r2SCAN + spin-orbit coupling gives Na$_4$BaHg$_3$F$_{12}$ (space group Im$\bar{3}$) a valence split off energy of 0.031 eV, a valence spin splitting of 0.00 meV, a valence spin splitting coefficient α of 0.00 eV Å, a conduction spin splitting of 0.00 meV and a conduction spin splitting coefficient α of 0.00 eV Å.
r2SCAN + spin-orbit coupling gives ZrTi$_2$Pt$_4$Sb$_4$ (space group I$\bar{4}$2m) a valence split off energy of 0.50 eV, a valence spin splitting of 12 meV, a valence spin splitting coefficient α of 0.22 eV Å, a conduction spin splitting of 0.00 meV and a conduction spin splitting coefficient α of 0.05 eV Å.
r2SCAN + spin-orbit coupling gives half-Heusler ZrRhSb a valence split off energy of 0.17 eV, a valence spin splitting of 0.00 meV, a conduction spin splitting of 6 meV and a conduction spin splitting coefficient α of 0.14 eV Å.
r2SCAN + spin-orbit coupling gives MgAgAs-type LuNiSb a valence split off energy of 0.056 eV, a valence spin splitting of 0.00 meV, a conduction spin splitting of 0.00 meV and a conduction spin splitting coefficient α of 0.10 eV Å.
r2SCAN + spin-orbit coupling gives AgInTeS (space group Cc) a valence split off energy of 0.29 eV, a valence spin splitting of 15 meV, a valence spin splitting coefficient α of 0.75 eV Å, a conduction spin splitting of 14 meV and a conduction spin splitting coefficient α of 0.85 eV Å.
r2SCAN + spin-orbit coupling predicts that HfZr$_2$Pd$_4$Sb$_4$ (space group I$\bar{4}$2m) has a valence split off energy of 0.13 eV, a valence spin splitting of 0.00 meV, a valence spin splitting coefficient α of 0.13 eV Å, a conduction spin splitting of 0.00 meV and a conduction spin splitting coefficient α of 0.14 eV Å.
r2SCAN + spin-orbit coupling gives GaGeSe (space group R$\bar{3}$m) a valence split off energy of 0.24 eV, a valence spin splitting of 0.00 meV, a valence spin splitting coefficient α of 0.00 eV Å, a conduction spin splitting of 0.00 meV and a conduction spin splitting coefficient α of 0.00 eV Å.
r2SCAN + spin-orbit coupling gives RaTiO$_3$ (space group Pm$\bar{3}$m) a valence split off energy of 0.46 eV, a valence spin splitting of 0.00 meV, a valence spin splitting coefficient α of 0.00 eV Å, a conduction split off energy of 0.036 eV and a conduction spin splitting of 0.00 meV.
r2SCAN + spin-orbit coupling gives ordered MgSnAs$_{0.5}$P$_{1.5}$ (space group C2) a valence split off energy of 0.13 eV, a valence spin splitting of 1 meV, a valence spin splitting coefficient α of 0.14 eV Å, a conduction spin splitting of 0.00 meV and a conduction spin splitting coefficient α of 0.12 eV Å.
r2SCAN + spin-orbit coupling predicts that Na$_2$ZrSeS$_2$ (space group C2/m) has a valence split off energy of 0.24 eV, a valence spin splitting of 0.00 meV, a valence spin splitting coefficient α of 0.00 eV Å, a conduction spin splitting of 0.00 meV and a conduction spin splitting coefficient α of 0.00 eV Å.
r2SCAN + spin-orbit coupling gives AgIn3Se5 (space group P1) a valence split off energy of 0.26 eV, a valence spin splitting of 12 meV, a valence spin splitting coefficient α of 0.21 eV Å, a conduction spin splitting of 0.00 meV and a conduction spin splitting coefficient α of 0.09 eV Å.
r2SCAN + spin-orbit coupling predicts that LiHBrCl (space group Cm) has a valence split off energy of 0.46 eV, a valence spin splitting of 0.00 meV and a conduction spin splitting of 0.00 meV.
r2SCAN + spin-orbit coupling gives RaSr$_2$Se$_3$ (space group P$\bar{3}$m1) a valence split off energy of 0.44 eV, a valence spin splitting of 0.00 meV, a valence spin splitting coefficient α of 0.00 eV Å, a conduction spin splitting of 0.00 meV and a conduction spin splitting coefficient α of 0.00 eV Å.
r2SCAN + spin-orbit coupling gives InGa7As8 (space group F-43m) a valence split off energy of 0.33 eV, a valence spin splitting of 0.00 meV and a conduction spin splitting of 0.00 meV.
r2SCAN + spin-orbit coupling predicts that AgInGa$_4$Te$_8$ (space group C2) has a valence split off energy of 0.56 eV, a valence spin splitting of 0.00 meV, a valence spin splitting coefficient α of 0.16 eV Å, a conduction spin splitting of 8 meV and a conduction spin splitting coefficient α of 0.55 eV Å.
r2SCAN + spin-orbit coupling predicts that CdGa$_2$SeS$_3$ (space group P1) has a valence split off energy of 0.16 eV, a valence spin splitting of 9 meV, a valence spin splitting coefficient α of 0.17 eV Å, a conduction spin splitting of 0.00 meV and a conduction spin splitting coefficient α of 0.09 eV Å.